EAM (force field) predicts that orthorhombic Au7PtZr [Imm2, No. 44] has a minimum optical phonon frequency ω_min at the Γ point (imaginary modes negative) of 53.34 cm⁻¹.

DFT-PBEsol gives cubic CdSe [F-43m, No. 216] (uniaxially strained by +2.25% along [111], zero transverse strain) an orientationally averaged effective hole mass (harmonic average) of 0.128 mₑ, an energy relative to the unstrained structure of 3.340 meV/atom and a tension-positive uniaxial stress of 1.839 GPa. Measurements on unstrained CdSe (P63mc) find a hole mass of 0.6 m_e.

PET-OMat-S (machine-learned potential) gives cubic Co7Rh [Fm-3m, No. 225] (remark: without LO-TO splitting) a highest Γ-point phonon frequency of 265 cm⁻¹.

N12 gives tetragonal CrNb5W4 [P4/mmm, No. 123] a D(E) averaged from about 0.2 eV below to about 0.2 eV above E_F of 0.754 states/eV per atom.